{"compound": "Cs2AgBiCl6 double perovskite", "system": "Pb_Ag, 1 out of 4", "method": "MACE-MPA-0 (machine-learned potential)", "substitution energy [eV]": -0.94}
{"compound": "EuCa2Pb4", "space_group": "No. 71", "method": "HSE06", "net magnetic moment [μB/atom]": 1.01}
{"compound": "La2Sn2O7", "space_group": "Fd-3m", "system": "Nd substituting for La, 1 in 8", "method": "PBEsol", "net spin moment of the cell [μB]": 3, "largest spin moment on one atom [μB]": 2.858}
{"compound": "V5Al3", "space_group": "No. 12", "system": "W_V (next to 4 Al and 8 V), 1 out of 20", "method": "PET-OMat-S (machine-learned potential)", "substitution energy [eV]": 0.45}
{"compound": "Sc4PtIn3", "space_group": "P4/mmm", "system": "(110) surface, 11.4 Å film", "method": "r2SCAN+SOC", "work function [eV]": 3.77}
{"compound": "ordered CdS0.5Te0.5", "space_group": "No. 8", "method": "r2SCAN", "calculated band gap [eV]": 0.37}
{"compound": "Zn3S2Te", "space_group": "Imm2", "system": "neutral S-on-Te antisite, 30-atom cell, from the pure elements", "method": "HSE06", "formation energy [eV]": -0.73}
{"compound": "Cu2SiTe3(010) slab", "space_group": "No. 9", "system": "12.5 Å thick", "method": "HSE06", "electron affinity [eV]": 4.95}
{"compound": "Ti4NbGa3(101) slab", "space_group": "No. 140", "system": "4.5 Å thick", "method": "PBEsol", "work function [eV]": 3.99}
{"compound": "LiMnF4(010) slab", "space_group": "No. 14", "system": "4.6 Å thick", "method": "r2SCAN+rVV10", "net magnetic moment [μB/atom]": 0.67}
{"compound": "TiRh2Al", "space_group": "No. 139", "system": "neutral V_Rh, supercell size: 32 atoms, reference: pure elements", "method": "r2SCAN", "formation energy [eV]": 2.48}
{"compound": "CaPdAuAl2", "space_group": "Fmm2", "method": "PBEsol", "volume [Å³/atom]": 19.3}
{"compound": "Ta2TiC3", "space_group": "No. 164", "method": "HSE12", "density of states within about 0.4 eV of the Fermi level [states/eV per atom]": 0.243}
{"compound": "HgMg2SeSTe", "space_group": "No. 8", "method": "r2SCAN", "hole mass (harmonic mean over directions) [m_e]": 0.250, "energy of mixing from HgMg2Se2Te and HgMg2S2Te in the P3m1 structure [meV/atom]": -1.515}
{"compound": "Hf3Te2", "space_group": "I4/mmm", "system": "Ta substituting for Hf (13-fold site), 1 in 15", "method": "rVV10", "density of states within about 0.4 eV of the Fermi level [states/eV per atom]": 0.609}
{"compound": "ordered Hf0.6Ti0.4N(110) slab", "space_group": "No. 139", "system": "8.8 Å thick", "method": "mBEEF", "remark": "doubtful: it includes the strain energy of another functional's geometry", "surface energy [J/m2]": 1.41}
{"compound": "ZnAs2", "space_group": "P43212", "system": "In substituting for Zn, 1 in 16", "method": "r2SCAN", "substitution energy [eV]": 0.85}
{"compound": "La5Sn3Br", "space_group": "P63/mcm", "method": "mBEEF", "density of states within about 0.4 eV of the Fermi level [states/eV per atom]": 0.790}
{"compound": "TiVCl6", "space_group": "C2/m", "system": "Ni substituting for V, 1 in 4", "method": "optPBE-vdW", "remark": "doubtful: the run may have ended in a false, metastable or unconverged electronic or spin state", "net spin moment of the cell [μB]": 3, "largest spin moment on one atom [μB]": 2.163}
{"compound": "α-MoB2", "system": "F_B, 1 out of 16", "method": "r2SCAN+SOC", "density of states within about 0.4 eV of the Fermi level [states/eV per atom]": 0.427}
{"compound": "ordered Ga0.5Al0.5As0.75Sb0.25", "space_group": "No. 8", "system": "Te_Sb (site 2 of 2), 1 out of 6", "method": "PBEsol", "substitution energy [eV]": 0.25}
{"compound": "Ta2Rh5Ni", "space_group": "No. 55", "system": "neutral V_Rh (site 3 of 3), 32-atom supercell", "method": "r2SCAN", "mean outward shift of the defect site's first shell of neighbours [Å]": -0.043, "largest shift of a host atom [Å]": 0.086}
{"compound": "BeHgS2", "space_group": "No. 160", "method": "LDA+SOC", "hole mass (harmonic mean over directions) [m_e]": 0.387}
{"compound": "TaMoS3Te", "space_group": "No. 10", "system": "2D slab, 3-layer stack", "method": "r2SCAN+SOC", "remark": "doubtful", "work function [eV]": 4.97}
{"compound": "Ba2SrFe2SnO9", "space_group": "No. 164", "method": "rMS-RPBEl", "density of states within about 0.4 eV of the Fermi level [states/eV per atom]": 0.107, "spin polarisation near the Fermi level [%]": 57.65, "largest spin moment on one atom [μB]": 3.364}
{"compound": "Mg3Zn3S5Se(010) slab", "space_group": "No. 8", "system": "17.7 Å thick", "method": "HSE06", "surface energy [J/m2]": 0.54}
{"compound": "Mo12Ir2PtAl", "space_group": "No. 25", "method": "r2SCAN", "density of states within about 0.4 eV of the Fermi level [states/eV per atom]": 0.851}
{"compound": "La5Zn4Al(110) slab", "space_group": "No. 123", "system": "10.4 Å thick", "method": "HSE06", "density of states within about 0.2 eV of the Fermi level [states/eV per atom]": 0.718}
{"compound": "Fe2Co2Al", "space_group": "R-3m", "method": "LDA", "density of states within about 0.2 eV of the Fermi level [states/eV per atom]": 0.626, "spin polarisation near the Fermi level [%]": -22.11, "largest spin moment on one atom [μB]": 2.256}
{"compound": "Sr2CuO2F2", "space_group": "No. 69", "method": "r2SCAN", "density of states within about 0.4 eV of the Fermi level [states/eV per atom]": 0.106}
{"compound": "ZrGa2Al3", "space_group": "C2/c", "method": "r2SCAN+SOC", "calculated band gap [eV]": 0.00}
{"compound": "ordered Mg0.5Zn0.5Se(100) slab", "space_group": "No. 31", "system": "10.2 Å thick", "method": "LDA", "ionization energy [eV]": 6.11}